Simulation summary

r2SCAN+rVV10 predicts that monoclinic (P21/c) Hf0.5Zr0.5O2 with Ca on 3.12% of the cation sites and W on 3.12% of the cation sites (stress-free, one quasi-random Hf15Zr15CaWO64 cell) has a mean Bader charge of Ca of 1.57 e, a mean Bader charge of Hf of 2.72 e, a mean Bader charge of Zr of 2.68 e, a mean Bader charge of W of 3.14 e and a mean Bader charge of O of -1.34 e.
r2SCAN+rVV10 gives Ca/Hf co-substituted wurtzite GaN with cation-site fractions of 8.33% Ca and 8.33% Hf ((0001) film, in-plane biaxial strain -2%, a single quasi-random Ga40Ca4Hf4N48 configuration) a mean Bader charge of Ca of 1.45 e.